First-principles data

Ga4TaNb3O16 [C2], -2.4% uniaxial strain along [001]
functional: PET-OMat-S+D3(BJ) (machine-learned potential)
cell volume per atom: 11 Å³/atom

Cu3O5Sr2 [Cmmm], +2% (010) biaxial strain
functional: DFT (r2SCAN)
cell volume per atom: 13 Å³/atom